gaseous GeEtCl2, name: dichloro(ethyl)germanium / G0W0@ωB97X-D3(BJ)//ωB97X-D3(BJ) (remark: not checked against measurements) / E$_{B}$ of occupied level 7 (numbered from the HOMO, degenerate levels grouped) 12.8 eV / E$_{B}$ of occupied level 8 (numbered from the HOMO, degenerate levels grouped) 13.1 eV / E$_{B}$ of occupied level 9 (numbered from the HOMO, degenerate levels grouped) 13.2 eV / E$_{B}$ of occupied level 10 (numbered from the HOMO, degenerate levels grouped) 13.6 eV / E$_{B}$ of occupied level 11 (numbered from the HOMO, degenerate levels grouped) 13.9 eV / E$_{B}$ of occupied level 12 (numbered from the HOMO, degenerate levels grouped) 15.1 eV
gaseous Ti(CH2tBu)Cl3, name: trichloro(neopentyl)titanium / G0W0@ωB97X-D3(BJ)//ωB97X-D3(BJ) (remark: not checked against measurements) / E$_{B}$ of occupied level 7 (numbered from the HOMO, degenerate levels grouped) 13.1 eV / E$_{B}$ of occupied level 8 (numbered from the HOMO, degenerate levels grouped) 13.4 eV / E$_{B}$ of occupied level 9 (numbered from the HOMO, degenerate levels grouped) 13.4 eV / E$_{B}$ of occupied level 10 (numbered from the HOMO, degenerate levels grouped) 14.2 eV / E$_{B}$ of occupied level 11 (numbered from the HOMO, degenerate levels grouped) 14.6 eV / E$_{B}$ of occupied level 12 (numbered from the HOMO, degenerate levels grouped) 15.4 eV
gaseous Mo(CO)5(CNMe), name: pentacarbonyl(methyl isocyanide)molybdenum / G0W0@ωB97X-D3(BJ)//ωB97X-D3(BJ) (remark: not checked against measurements) / E$_{B}$ of occupied level 7 (numbered from the HOMO, degenerate levels grouped) 14.8 eV / E$_{B}$ of occupied level 8 (numbered from the HOMO, degenerate levels grouped) 15.0 eV / E$_{B}$ of occupied level 9 (numbered from the HOMO, degenerate levels grouped) 15.4 eV / E$_{B}$ of occupied level 10 (numbered from the HOMO, degenerate levels grouped) 15.7 eV / E$_{B}$ of occupied level 11 (numbered from the HOMO, degenerate levels grouped) 16.9 eV / E$_{B}$ of occupied level 12 (numbered from the HOMO, degenerate levels grouped) 18.3 eV
gaseous AlMe(NMe2), name: (dimethylamido)(methyl)aluminium / G0W0@ωB97X-D3(BJ)//ωB97X-D3(BJ) (remark: not checked against measurements) / E$_{B}$ of occupied level 7 (numbered from the HOMO, degenerate levels grouped) 13.0 eV / E$_{B}$ of occupied level 8 (numbered from the HOMO, degenerate levels grouped) 13.8 eV / E$_{B}$ of occupied level 9 (numbered from the HOMO, degenerate levels grouped) 15.0 eV / E$_{B}$ of occupied level 10 (numbered from the HOMO, degenerate levels grouped) 15.4 eV / E$_{B}$ of occupied level 11 (numbered from the HOMO, degenerate levels grouped) 16.0 eV / E$_{B}$ of occupied level 12 (numbered from the HOMO, degenerate levels grouped) 20.1 eV
gaseous WF2Cl2, name: dichlorodifluorotungsten / G0W0@ωB97X-D3(BJ)//ωB97X-D3(BJ) (remark: not checked against measurements) / E$_{B}$ of occupied level 7 (numbered from the HOMO, degenerate levels grouped) 13.8 eV / E$_{B}$ of occupied level 8 (numbered from the HOMO, degenerate levels grouped) 14.1 eV / E$_{B}$ of occupied level 9 (numbered from the HOMO, degenerate levels grouped) 14.3 eV / E$_{B}$ of occupied level 10 (numbered from the HOMO, degenerate levels grouped) 15.6 eV / E$_{B}$ of occupied level 11 (numbered from the HOMO, degenerate levels grouped) 16.1 eV / E$_{B}$ of occupied level 12 (numbered from the HOMO, degenerate levels grouped) 16.5 eV
gaseous MoO2Cl2(AsH3), name: (arsine)dichlorodioxomolybdenum / G0W0@ωB97X-D3(BJ)//ωB97X-D3(BJ) (remark: not checked against measurements) / E$_{B}$ of occupied level 7 (numbered from the HOMO, degenerate levels grouped) 12.7 eV / E$_{B}$ of occupied level 8 (numbered from the HOMO, degenerate levels grouped) 13.6 eV / E$_{B}$ of occupied level 9 (numbered from the HOMO, degenerate levels grouped) 14.1 eV / E$_{B}$ of occupied level 10 (numbered from the HOMO, degenerate levels grouped) 14.2 eV / E$_{B}$ of occupied level 11 (numbered from the HOMO, degenerate levels grouped) 14.3 eV / E$_{B}$ of occupied level 12 (numbered from the HOMO, degenerate levels grouped) 14.4 eV
gaseous PH2I, name: iodophosphine / G0W0@ωB97X-D3(BJ)//ωB97X-D3(BJ) (remark: not checked against measurements) / E$_{B}$ of occupied level 7 (numbered from the HOMO, degenerate levels grouped) 22.4 eV
gaseous Pt(CO)3(PH3), name: tricarbonyl(phosphine)platinum / G0W0@ωB97X-D3(BJ)//ωB97X-D3(BJ) (remark: not checked against measurements) / E$_{B}$ of occupied level 7 (numbered from the HOMO, degenerate levels grouped) 16.6 eV / E$_{B}$ of occupied level 8 (numbered from the HOMO, degenerate levels grouped) 18.9 eV / E$_{B}$ of occupied level 9 (numbered from the HOMO, degenerate levels grouped) 19.1 eV / E$_{B}$ of occupied level 10 (numbered from the HOMO, degenerate levels grouped) 21.8 eV / E$_{B}$ of occupied level 11 (numbered from the HOMO, degenerate levels grouped) 34.8 eV
gaseous MoOCl2, name: dichlorooxomolybdenum / G0W0@ωB97X-D3(BJ)//ωB97X-D3(BJ) (remark: not checked against measurements) / E$_{B}$ of occupied level 7 (numbered from the HOMO, degenerate levels grouped) 13.2 eV / E$_{B}$ of occupied level 8 (numbered from the HOMO, degenerate levels grouped) 13.8 eV / E$_{B}$ of occupied level 9 (numbered from the HOMO, degenerate levels grouped) 14.1 eV / E$_{B}$ of occupied level 10 (numbered from the HOMO, degenerate levels grouped) 14.6 eV / E$_{B}$ of occupied level 11 (numbered from the HOMO, degenerate levels grouped) 14.9 eV / E$_{B}$ of occupied level 12 (numbered from the HOMO, degenerate levels grouped) 15.0 eV
gaseous HfEt(NMe2), name: (dimethylamido)(ethyl)hafnium / G0W0@ωB97X-D3(BJ)//ωB97X-D3(BJ) (remark: not checked against measurements; the spin-orbit correction may lower a closed shell slightly too much) / E$_{B}$ of occupied level 7 (numbered from the HOMO, degenerate levels grouped) 13.3 eV / E$_{B}$ of occupied level 8 (numbered from the HOMO, degenerate levels grouped) 14.2 eV / E$_{B}$ of occupied level 9 (numbered from the HOMO, degenerate levels grouped) 14.9 eV / E$_{B}$ of occupied level 10 (numbered from the HOMO, degenerate levels grouped) 15.2 eV / E$_{B}$ of occupied level 11 (numbered from the HOMO, degenerate levels grouped) 15.6 eV / E$_{B}$ of occupied level 12 (numbered from the HOMO, degenerate levels grouped) 15.9 eV
gaseous TiCl4(SMe2), name: tetrachloro(dimethyl sulfide)titanium / G0W0@ωB97X-D3(BJ)//ωB97X-D3(BJ) (remark: not checked against measurements) / E$_{B}$ of occupied level 7 (numbered from the HOMO, degenerate levels grouped) 13.0 eV / E$_{B}$ of occupied level 8 (numbered from the HOMO, degenerate levels grouped) 13.7 eV / E$_{B}$ of occupied level 9 (numbered from the HOMO, degenerate levels grouped) 13.8 eV / E$_{B}$ of occupied level 10 (numbered from the HOMO, degenerate levels grouped) 15.2 eV / E$_{B}$ of occupied level 11 (numbered from the HOMO, degenerate levels grouped) 15.6 eV / E$_{B}$ of occupied level 12 (numbered from the HOMO, degenerate levels grouped) 16.2 eV
gaseous CoCp(PH3), name: (cyclopentadienyl)(phosphine)cobalt / G0W0@ωB97X-D3(BJ)//ωB97X-D3(BJ) (remark: not checked against measurements) / E$_{B}$ of occupied level 7 (numbered from the HOMO, degenerate levels grouped) 8.2 eV / E$_{B}$ of occupied level 8 (numbered from the HOMO, degenerate levels grouped) 8.4 eV / E$_{B}$ of occupied level 9 (numbered from the HOMO, degenerate levels grouped) 8.4 eV / E$_{B}$ of occupied level 10 (numbered from the HOMO, degenerate levels grouped) 8.5 eV / E$_{B}$ of occupied level 11 (numbered from the HOMO, degenerate levels grouped) 9.5 eV / E$_{B}$ of occupied level 12 (numbered from the HOMO, degenerate levels grouped) 9.8 eV
gaseous IrCp(C4H6), name: (butadiene)(cyclopentadienyl)iridium / G0W0@ωB97X-D3(BJ)//ωB97X-D3(BJ) (remark: not checked against measurements) / E$_{B}$ of occupied level 7 (numbered from the HOMO, degenerate levels grouped) 10.6 eV / E$_{B}$ of occupied level 8 (numbered from the HOMO, degenerate levels grouped) 11.3 eV / E$_{B}$ of occupied level 9 (numbered from the HOMO, degenerate levels grouped) 12.7 eV / E$_{B}$ of occupied level 10 (numbered from the HOMO, degenerate levels grouped) 12.9 eV / E$_{B}$ of occupied level 11 (numbered from the HOMO, degenerate levels grouped) 13.4 eV / E$_{B}$ of occupied level 12 (numbered from the HOMO, degenerate levels grouped) 13.9 eV
gaseous TaCl5(OH2), name: aquapentachlorotantalum / G0W0@ωB97X-D3(BJ)//ωB97X-D3(BJ) (remark: not checked against measurements) / E$_{B}$ of occupied level 7 (numbered from the HOMO, degenerate levels grouped) 13.4 eV / E$_{B}$ of occupied level 8 (numbered from the HOMO, degenerate levels grouped) 13.4 eV / E$_{B}$ of occupied level 9 (numbered from the HOMO, degenerate levels grouped) 13.6 eV / E$_{B}$ of occupied level 10 (numbered from the HOMO, degenerate levels grouped) 14.0 eV / E$_{B}$ of occupied level 11 (numbered from the HOMO, degenerate levels grouped) 14.5 eV / E$_{B}$ of occupied level 12 (numbered from the HOMO, degenerate levels grouped) 15.5 eV
gaseous PdH2, name: palladium dihydride / G0W0@ωB97X-D3(BJ)//ωB97X-D3(BJ) (remark: not checked against measurements; a species has a lower, rearranged form) / E$_{B}$ of occupied level 7 (numbered from the HOMO, degenerate levels grouped) 12.5 eV / E$_{B}$ of occupied level 8 (numbered from the HOMO, degenerate levels grouped) 13.2 eV / E$_{B}$ of occupied level 9 (numbered from the HOMO, degenerate levels grouped) 14.2 eV
gaseous AlMe(SiH3), name: methyl(silyl)aluminium / G0W0@ωB97X-D3(BJ)//ωB97X-D3(BJ) (remark: not checked against measurements) / E$_{B}$ of occupied level 7 (numbered from the HOMO, degenerate levels grouped) 14.1 eV / E$_{B}$ of occupied level 8 (numbered from the HOMO, degenerate levels grouped) 17.6 eV / E$_{B}$ of occupied level 9 (numbered from the HOMO, degenerate levels grouped) 22.1 eV